DFT results

formula  symmetry  case  method  result
Ni4 Pd1  I4/mmm, no. 139  (100) slab, 8.9 Å thick  PBEsol  mean distance to the nearest neighbour 2.415 Å; distance between the film's outermost nuclei 7.827 Å; shortest distance between two atoms 2.350 Å
Al6 Cu3 Ir1  -  film with its surfaces parallel to the (11-20) planes, around 8 angstroms thick, outermost aluminum swapped out for cobalt  PBEsol  mean distance to the nearest neighbour 2.370 Å; height between the outermost atoms 6.695 Å; distance from a replaced site to the nearest atom of the rest of the film 2.349 Å
LaCuIn2  Cmcm  (100) surface, 9.0 Å film  r2SCAN  mean distance to the nearest neighbour 2.824 Å; distance between the film's outermost nuclei 7.171 Å; shortest distance between two atoms 2.724 Å
As1 In4 N3  P3m1, no. 156  (11-20) slab, 7.3 Å thick  r2SCAN  mean distance to the nearest neighbour 2.164 Å; distance between the film's outermost nuclei 7.211 Å; shortest distance between two atoms 2.053 Å
Bi3SbS6  -  (110) film, about 8 Å thick (on the ordered crystal's own axes), with Te for the outermost S  PBEsol  mean distance to the nearest neighbour 2.723 Å; height between the outermost atoms 7.479 Å; distance from a replaced site to the nearest atom of the rest of the film 2.918 Å
Mg1 Nb1 Ti2  P4/mmm, no. 123  (110) slab, 11.7 Å thick  r2SCAN  mean distance to the nearest neighbour 2.768 Å; distance between the film's outermost nuclei 9.387 Å; shortest distance between two atoms 2.651 Å
Ge1 Ni5  Cmmm, no. 65  (100) slab, 5.3 Å thick  r2SCAN  mean distance to the nearest neighbour 2.413 Å; distance between the film's outermost nuclei 3.699 Å; shortest distance between two atoms 2.385 Å
Au3 Ga1 Mg4  P4/mmm, no. 123  (110) slab, 4.6 Å thick  r2SCAN  mean distance to the nearest neighbour 2.775 Å; distance between the film's outermost nuclei 2.623 Å; shortest distance between two atoms 2.760 Å